DFT results

r²SCAN run on TaNbRuRh in I-4m2 finished: reflectance (450 nm) = 62 %, reflectance (550 nm) = 59 %, reflectance (633 nm) = 57 %, reflectance (650 nm) = 56 %
r²SCAN run on BaAu2Al2 intermetallic in No. 15 finished: reflectance (450 nm) = 47 %, reflectance (550 nm) = 52 %, reflectance (633 nm) = 54 %, reflectance (650 nm) = 55 %
r²SCAN run on SrRhPtSn2 intermetallic in No. 129 finished: reflectance (450 nm) = 51 %, reflectance (550 nm) = 61 %, reflectance (633 nm) = 67 %, reflectance (650 nm) = 67 %
r²SCAN run on YGaSn intermetallic in No. 156 finished: reflectance (450 nm) = 52 %, reflectance (550 nm) = 49 %, reflectance (633 nm) = 51 %, reflectance (650 nm) = 52 %
r²SCAN run on TiGa2Al in I4/mmm finished: reflectance (450 nm) = 56 %, reflectance (550 nm) = 51 %, reflectance (633 nm) = 51 %, reflectance (650 nm) = 51 %
r²SCAN run on PrPdZn in P-62m finished: reflectance (450 nm) = 48 %, reflectance (550 nm) = 56 %, reflectance (633 nm) = 56 %, reflectance (650 nm) = 57 %
r²SCAN run on Au4InSn5 intermetallic in No. 71 finished: reflectance (450 nm) = 67 %, reflectance (550 nm) = 72 %, reflectance (633 nm) = 77 %, reflectance (650 nm) = 77 %
r²SCAN run on MgPd2Sn intermetallic in No. 123 finished: reflectance (450 nm) = 37 %, reflectance (550 nm) = 55 %, reflectance (633 nm) = 70 %, reflectance (650 nm) = 72 %
r²SCAN run on CN3V6 in No. 146 finished: reflectance (450 nm) = 56 %, reflectance (550 nm) = 56 %, reflectance (633 nm) = 60 %, reflectance (650 nm) = 61 %
r²SCAN+rVV10 run on Ba2PtBi2 intermetallic in No. 12 finished: reflectance (450 nm) = 37 %, reflectance (550 nm) = 35 %, reflectance (633 nm) = 36 %, reflectance (650 nm) = 35 %
r²SCAN run on strontium zinc silicide SrZnSi in No. 187 finished: reflectance (450 nm) = 26 %, reflectance (550 nm) = 50 %, reflectance (633 nm) = 51 %, reflectance (650 nm) = 51 %
r²SCAN run on CrFe2Co intermetallic in No. 123 finished: reflectance (450 nm) = 64 %, reflectance (550 nm) = 65 %, reflectance (633 nm) = 63 %, reflectance (650 nm) = 63 %
r²SCAN run on scandium silicide Sc2Si in No. 189 finished: reflectance (450 nm) = 47 %, reflectance (550 nm) = 49 %, reflectance (633 nm) = 48 %, reflectance (650 nm) = 47 %
r²SCAN run on ScHfAu2 intermetallic in No. 123 finished: reflectance (450 nm) = 30 %, reflectance (550 nm) = 38 %, reflectance (633 nm) = 49 %, reflectance (650 nm) = 50 %
r²SCAN+rVV10 run on S3SeTi2 in No. 166 finished: reflectance (450 nm) = 22 %, reflectance (550 nm) = 41 %, reflectance (633 nm) = 46 %, reflectance (650 nm) = 46 %
r²SCAN run on TaMo5 in Cmmm finished: reflectance (450 nm) = 59 %, reflectance (550 nm) = 58 %, reflectance (633 nm) = 58 %, reflectance (650 nm) = 59 %
r²SCAN run on BNb3P in No. 63 finished: reflectance (450 nm) = 49 %, reflectance (550 nm) = 52 %, reflectance (633 nm) = 53 %, reflectance (650 nm) = 53 %
r²SCAN run on LaMg2Au2Sn2 intermetallic in No. 166 finished: reflectance (450 nm) = 54 %, reflectance (550 nm) = 52 %, reflectance (633 nm) = 51 %, reflectance (650 nm) = 51 %
r²SCAN run on Sr2Pd3Sn in R-3m finished: reflectance (450 nm) = 46 %, reflectance (550 nm) = 57 %, reflectance (633 nm) = 62 %, reflectance (650 nm) = 63 %
r²SCAN run on scandium cobalt boride ScCoB2 in No. 62 finished: reflectance (450 nm) = 46 %, reflectance (550 nm) = 48 %, reflectance (633 nm) = 47 %, reflectance (650 nm) = 47 %
r²SCAN+rVV10 run on potassium iridium phosphide KIrP in No. 129 finished: reflectance (450 nm) = 34 %, reflectance (550 nm) = 23 %, reflectance (633 nm) = 21 %, reflectance (650 nm) = 22 %
r²SCAN run on Ca3Pd2Zn9 intermetallic in No. 71 finished: reflectance (450 nm) = 64 %, reflectance (550 nm) = 74 %, reflectance (633 nm) = 75 %, reflectance (650 nm) = 75 %
r²SCAN run on yttrium zirconium arsenide YZr2As3 in No. 71 finished: reflectance (450 nm) = 38 %, reflectance (550 nm) = 35 %, reflectance (633 nm) = 32 %, reflectance (650 nm) = 31 %
r²SCAN run on ScPt2Ga intermetallic in No. 63 finished: reflectance (450 nm) = 46 %, reflectance (550 nm) = 51 %, reflectance (633 nm) = 52 %, reflectance (650 nm) = 53 %